Task: estimate the GGA-PBEsol result for Ti2Nb3Fe (R-3m).
Answer: cell volume per atom 16.6 Å3/atom